- ErCu2Ga2 (space group I4/mmm), spin-orbit: if heavy: phonons alone in r²SCAN, at 300 K ρ_ph(300 K) 16.62 μΩ-cm, electronic mean free path ℓ at room temperature from r²SCAN, with any spin–orbit coupling correction included 6.5 nm